Calculations on a surface Ru atom (bonded to 6 Al and 4 Ru, and to Cl of the adsorbate; 0.1 Å above the adsorbate-free surface's top heavy atom; one of 2 alike) beside intact adsorbed SiCl4 on bare RuAl(110) (coverage 1.00 per nm²) with r2SCAN ΔSCF on r2SCAN+rVV10 geometries (remark: its lab check passed, but had no case like this; at best metastable, as a reacted form is lower) yield a core-level Ru 3d5/2 binding-energy shift (relative to the substrate's own line) of -0.01 eV, an initial-state part of the Ru 3d5/2 shift (relative to the substrate's own line) of 0.10 eV and a final-state (screening) part of the Ru 3d5/2 shift (relative to the substrate's own line) of -0.11 eV.